Computed values

| Compound | Case | Theory | Remark | Shortest central atom–ligand distance d(Se–Si) [Å] | Maximum centre-to-ligand Se–Si distance [Å] | Angle Si-Se-Si [degrees] |
|---|---|---|---|---|---|---|
| gaseous Se(SiH3)2⁻ | doublet, anion of: bis(silyl)selenium | ωB97X-D3(BJ) | the ion is at best metastable | 2.207 | 2.791 | 84 |